Simulation summary

Cd4HgSe5 (I-4)
functional: r2SCAN
formation energy: -0.66 eV/atom

CsKIn2Pb2 (P4mm)
functional: PBEsol
remark: doubtful
density of states within about 0.2 eV of the Fermi level: 0.167 states/eV per atom

YGaSe3 (P3m1)
functional: rev-vdW-DF2
elastic constant C33: 41.83 GPa
elastic constant C44: 13.91 GPa
Poisson's ratio (Hill average): 0.266

YScCO (P63mc)
functional: PBEsol
lowest optical phonon at the zone centre (negative if imaginary): 77.07 cm⁻¹